{"formula": "CdInSnMoO6", "sg": "R3, No. 146", "xc": "r2SCAN+U", "cell volume per atom [Å³/atom]": 12.5}